shandite-type Tl₂Pd₃S₂ by DFT-r2SCAN → spin polarisation of the current, negative for the minority spin 0.00 %, lowest plasma frequency of any direction 2.70 eV, highest plasma frequency of any direction 2.94 eV, resistivity times mean free path 24.9 10⁻¹⁶ Ω m², resistivity times mean free path, along the best axis 24.2 10⁻¹⁶ Ω m², resistivity times mean free path, along the worst axis 25.3 10⁻¹⁶ Ω m²
TlMgBa₃ [Cmcm] by r²SCAN+rVV10 → spin polarisation of the current, negative for the minority spin 0.00 %, root-mean-square Fermi velocity 4.00 10⁵ m/s, lowest plasma frequency of any direction 1.19 eV, resistivity times mean free path 35.5 10⁻¹⁶ Ω m², resistivity times mean free path, along the best axis 24.5 10⁻¹⁶ Ω m², resistivity times mean free path, along the worst axis 142.8 10⁻¹⁶ Ω m²
InAu₃Ag₆ [P2₁/m] by DFT-r2SCAN → spin polarisation of the current, negative for the minority spin 0.00 %, lowest plasma frequency of any direction 5.86 eV, highest plasma frequency of any direction 6.71 eV, resistivity times mean free path 13.2 10⁻¹⁶ Ω m², resistivity times mean free path, along the best axis 12.0 10⁻¹⁶ Ω m², resistivity times mean free path, along the worst axis 15.6 10⁻¹⁶ Ω m²
Au₃Y [Pmmn] by DFT-r2SCAN → spin polarisation of the current, negative for the minority spin 0.00 %, lowest plasma frequency of any direction 4.37 eV, highest plasma frequency of any direction 4.99 eV, resistivity times mean free path 17.0 10⁻¹⁶ Ω m², resistivity times mean free path, along the best axis 14.9 10⁻¹⁶ Ω m², resistivity times mean free path, along the worst axis 20.1 10⁻¹⁶ Ω m²
Ga₃Sr₅ [I4/mcm] by DFT-r2SCAN → spin polarisation of the current, negative for the minority spin 26 %, lowest plasma frequency of any direction 1.39 eV, highest plasma frequency of any direction 1.82 eV, resistivity times mean free path 47.6 10⁻¹⁶ Ω m², resistivity times mean free path, along the best axis 42.8 10⁻¹⁶ Ω m², resistivity times mean free path, along the worst axis 61.5 10⁻¹⁶ Ω m²
ZrHf₃N₄ [P6₃/mmc] by DFT-r2SCAN → spin polarisation of the current, negative for the minority spin 0.00 %, lowest plasma frequency of any direction 3.80 eV, highest plasma frequency of any direction 4.24 eV, resistivity times mean free path 20.3 10⁻¹⁶ Ω m², resistivity times mean free path, along the best axis 19.6 10⁻¹⁶ Ω m², resistivity times mean free path, along the worst axis 20.6 10⁻¹⁶ Ω m²
In2SbSe [P4/mmm] by r²SCAN+rVV10 → spin polarisation of the current, negative for the minority spin 0.00 %, root-mean-square Fermi velocity 10.66 10⁵ m/s, lowest plasma frequency of any direction 5.78 eV, resistivity times mean free path 16.0 10⁻¹⁶ Ω m², resistivity times mean free path, along the best axis 15.5 10⁻¹⁶ Ω m², resistivity times mean free path, along the worst axis 17.1 10⁻¹⁶ Ω m²
In₂Au₄Pd [Cmmm] by DFT-r2SCAN → spin polarisation of the current, negative for the minority spin 0.00 %, lowest plasma frequency of any direction 5.43 eV, highest plasma frequency of any direction 6.00 eV, resistivity times mean free path 13.1 10⁻¹⁶ Ω m², resistivity times mean free path, along the best axis 12.5 10⁻¹⁶ Ω m², resistivity times mean free path, along the worst axis 14.3 10⁻¹⁶ Ω m²
Au₃Y₄Ge [Pmm2] by DFT-r2SCAN → spin polarisation of the current, negative for the minority spin 0.00 %, lowest plasma frequency of any direction 1.18 eV, highest plasma frequency of any direction 4.15 eV, resistivity times mean free path 25.0 10⁻¹⁶ Ω m², resistivity times mean free path, along the best axis 12.4 10⁻¹⁶ Ω m², resistivity times mean free path, along the worst axis 118.6 10⁻¹⁶ Ω m²
C54 TiGe₂ by DFT-r2SCAN → spin polarisation of the current, negative for the minority spin 0.00 %, lowest plasma frequency of any direction 4.91 eV, highest plasma frequency of any direction 5.18 eV, resistivity times mean free path 14.2 10⁻¹⁶ Ω m², resistivity times mean free path, along the best axis 12.6 10⁻¹⁶ Ω m², resistivity times mean free path, along the worst axis 15.4 10⁻¹⁶ Ω m²
Ru₄BaSb₁₂ [Im3̄] by DFT-r2SCAN → spin polarisation of the current, negative for the minority spin 0.00 %, lowest plasma frequency of any direction 1.55 eV, highest plasma frequency of any direction 1.55 eV, resistivity times mean free path 62.6 10⁻¹⁶ Ω m², resistivity times mean free path, along the best axis 62.6 10⁻¹⁶ Ω m², resistivity times mean free path, along the worst axis 62.6 10⁻¹⁶ Ω m²
Ti4CN3 [R-3m] by DFT-r2SCAN → spin polarisation of the current, negative for the minority spin 0.00 %, lowest plasma frequency of any direction 5.54 eV, highest plasma frequency of any direction 6.54 eV, resistivity times mean free path 8.4 10⁻¹⁶ Ω m², resistivity times mean free path, along the best axis 7.7 10⁻¹⁶ Ω m², resistivity times mean free path, along the worst axis 10.3 10⁻¹⁶ Ω m²
InSc₂S [R3̄m] by DFT-r2SCAN → spin polarisation of the current, negative for the minority spin 0.00 %, lowest plasma frequency of any direction 3.02 eV, highest plasma frequency of any direction 3.99 eV, resistivity times mean free path 17.7 10⁻¹⁶ Ω m², resistivity times mean free path, along the best axis 15.8 10⁻¹⁶ Ω m², resistivity times mean free path, along the worst axis 23.5 10⁻¹⁶ Ω m²
AgAsSe [Pnma] by r²SCAN+rVV10 → spin polarisation of the current, negative for the minority spin 0.00 %, root-mean-square Fermi velocity 3.41 10⁵ m/s, lowest plasma frequency of any direction 0.52 eV, resistivity times mean free path 189.8 10⁻¹⁶ Ω m², resistivity times mean free path, along the best axis 88.4 10⁻¹⁶ Ω m², resistivity times mean free path, along the worst axis 538.6 10⁻¹⁶ Ω m²
AuHf₂ [I4/mmm] by DFT-r2SCAN → spin polarisation of the current, negative for the minority spin 0.00 %, lowest plasma frequency of any direction 3.21 eV, highest plasma frequency of any direction 4.06 eV, resistivity times mean free path 22.2 10⁻¹⁶ Ω m², resistivity times mean free path, along the best axis 19.3 10⁻¹⁶ Ω m², resistivity times mean free path, along the worst axis 31.6 10⁻¹⁶ Ω m²
Bi4InTe7 [P-3m1] by r²SCAN+rVV10 → spin polarisation of the current, negative for the minority spin 0.00 %, root-mean-square Fermi velocity 2.14 10⁵ m/s, lowest plasma frequency of any direction 0.76 eV, resistivity times mean free path 91.6 10⁻¹⁶ Ω m², resistivity times mean free path, along the best axis 74.8 10⁻¹⁶ Ω m², resistivity times mean free path, along the worst axis 166.4 10⁻¹⁶ Ω m²
Sn₃GaCa₄ [Pmm2] by DFT-r2SCAN → spin polarisation of the current, negative for the minority spin 0.00 %, lowest plasma frequency of any direction 0.98 eV, highest plasma frequency of any direction 3.47 eV, resistivity times mean free path 48.0 10⁻¹⁶ Ω m², resistivity times mean free path, along the best axis 24.3 10⁻¹⁶ Ω m², resistivity times mean free path, along the worst axis 198.2 10⁻¹⁶ Ω m²
Ti₃Se₂S₄ [P3m1] by r²SCAN+rVV10 → spin polarisation of the current, negative for the minority spin 0.00 %, root-mean-square Fermi velocity 3.18 10⁵ m/s, lowest plasma frequency of any direction 0.36 eV, resistivity times mean free path 116.9 10⁻¹⁶ Ω m², resistivity times mean free path, along the best axis 83.7 10⁻¹⁶ Ω m², resistivity times mean free path, along the worst axis 565.5 10⁻¹⁶ Ω m²
YCo2B2 [I4/mmm] by DFT-r2SCAN → spin polarisation of the current, negative for the minority spin 0.00 %, lowest plasma frequency of any direction 3.90 eV, highest plasma frequency of any direction 5.07 eV, resistivity times mean free path 14.3 10⁻¹⁶ Ω m², resistivity times mean free path, along the best axis 10.0 10⁻¹⁶ Ω m², resistivity times mean free path, along the worst axis 18.2 10⁻¹⁶ Ω m²
Bi₃PbBa₄O₁₂ [P1̄] by DFT-r2SCAN → spin polarisation of the current, negative for the minority spin 0.00 %, lowest plasma frequency of any direction 2.40 eV, highest plasma frequency of any direction 2.54 eV, resistivity times mean free path 45.9 10⁻¹⁶ Ω m², resistivity times mean free path, along the best axis 45.0 10⁻¹⁶ Ω m², resistivity times mean free path, along the worst axis 46.7 10⁻¹⁶ Ω m²
In3Te2S2 [C2/m] by r²SCAN+rVV10 → spin polarisation of the current, negative for the minority spin 0.00 %, root-mean-square Fermi velocity 7.16 10⁵ m/s, lowest plasma frequency of any direction 2.58 eV, resistivity times mean free path 32.0 10⁻¹⁶ Ω m², resistivity times mean free path, along the best axis 24.9 10⁻¹⁶ Ω m², resistivity times mean free path, along the worst axis 52.3 10⁻¹⁶ Ω m²
Al₂Ni₄Ti₃ [P3̄m1] by DFT-r2SCAN → spin polarisation of the current, negative for the minority spin 0.00 %, lowest plasma frequency of any direction 2.28 eV, highest plasma frequency of any direction 2.31 eV, resistivity times mean free path 17.4 10⁻¹⁶ Ω m², resistivity times mean free path, along the best axis 16.7 10⁻¹⁶ Ω m², resistivity times mean free path, along the worst axis 18.8 10⁻¹⁶ Ω m²
Ni₅Ge [Cmmm] by DFT-r2SCAN → spin polarisation of the current, negative for the minority spin 47 %, lowest plasma frequency of any direction 4.04 eV, highest plasma frequency of any direction 4.91 eV, resistivity times mean free path 10.1 10⁻¹⁶ Ω m², resistivity times mean free path, along the best axis 8.3 10⁻¹⁶ Ω m², resistivity times mean free path, along the worst axis 13.1 10⁻¹⁶ Ω m²
Hf₃Sb [I4̄] by DFT-r2SCAN → spin polarisation of the current, negative for the minority spin 0.00 %, lowest plasma frequency of any direction 1.17 eV, highest plasma frequency of any direction 1.88 eV, resistivity times mean free path 46.1 10⁻¹⁶ Ω m², resistivity times mean free path, along the best axis 29.8 10⁻¹⁶ Ω m², resistivity times mean free path, along the worst axis 63.6 10⁻¹⁶ Ω m²
CaLa4N4 [I4/m] by DFT-r2SCAN → spin polarisation of the current, negative for the minority spin -1 %, lowest plasma frequency of any direction 2.25 eV, highest plasma frequency of any direction 3.01 eV, resistivity times mean free path 34.5 10⁻¹⁶ Ω m², resistivity times mean free path, along the best axis 25.5 10⁻¹⁶ Ω m², resistivity times mean free path, along the worst axis 41.9 10⁻¹⁶ Ω m²
InZnPd [Pnma] by r²SCAN+rVV10 → spin polarisation of the current, negative for the minority spin 0.00 %, root-mean-square Fermi velocity 10.00 10⁵ m/s, lowest plasma frequency of any direction 4.92 eV, resistivity times mean free path 12.3 10⁻¹⁶ Ω m², resistivity times mean free path, along the best axis 9.1 10⁻¹⁶ Ω m², resistivity times mean free path, along the worst axis 19.8 10⁻¹⁶ Ω m²
Bi₃Ba₂KO₉ [P3̄m1] by DFT-r2SCAN → spin polarisation of the current, negative for the minority spin 0.00 %, lowest plasma frequency of any direction 3.51 eV, highest plasma frequency of any direction 3.99 eV, resistivity times mean free path 35.7 10⁻¹⁶ Ω m², resistivity times mean free path, along the best axis 31.7 10⁻¹⁶ Ω m², resistivity times mean free path, along the worst axis 38.1 10⁻¹⁶ Ω m²
Sn₃BiTe₄ [R3̄m] by r²SCAN+rVV10 → spin polarisation of the current, negative for the minority spin 0.00 %, root-mean-square Fermi velocity 7.06 10⁵ m/s, lowest plasma frequency of any direction 3.34 eV, resistivity times mean free path 18.2 10⁻¹⁶ Ω m², resistivity times mean free path, along the best axis 15.1 10⁻¹⁶ Ω m², resistivity times mean free path, along the worst axis 31.2 10⁻¹⁶ Ω m²
Ti₃Sb [Pm3̄n] by DFT-r2SCAN → spin polarisation of the current, negative for the minority spin 15 %, lowest plasma frequency of any direction 2.90 eV, highest plasma frequency of any direction 2.90 eV, resistivity times mean free path 19.6 10⁻¹⁶ Ω m², resistivity times mean free path, along the best axis 19.6 10⁻¹⁶ Ω m², resistivity times mean free path, along the worst axis 19.6 10⁻¹⁶ Ω m²
Sr3Si4 [Immm] by DFT-r2SCAN → spin polarisation of the current, negative for the minority spin 0.00 %, lowest plasma frequency of any direction 2.05 eV, highest plasma frequency of any direction 4.40 eV, resistivity times mean free path 24.0 10⁻¹⁶ Ω m², resistivity times mean free path, along the best axis 12.8 10⁻¹⁶ Ω m², resistivity times mean free path, along the worst axis 43.5 10⁻¹⁶ Ω m²
Nb₂S [C2/m] by DFT-r2SCAN → spin polarisation of the current, negative for the minority spin 0.00 %, lowest plasma frequency of any direction 2.44 eV, highest plasma frequency of any direction 2.78 eV, resistivity times mean free path 22.5 10⁻¹⁶ Ω m², resistivity times mean free path, along the best axis 20.6 10⁻¹⁶ Ω m², resistivity times mean free path, along the worst axis 24.8 10⁻¹⁶ Ω m²
Au₂Mg [Pnma] by r²SCAN+rVV10 → spin polarisation of the current, negative for the minority spin 0.00 %, root-mean-square Fermi velocity 11.25 10⁵ m/s, lowest plasma frequency of any direction 6.82 eV, resistivity times mean free path 11.6 10⁻¹⁶ Ω m², resistivity times mean free path, along the best axis 10.8 10⁻¹⁶ Ω m², resistivity times mean free path, along the worst axis 12.1 10⁻¹⁶ Ω m²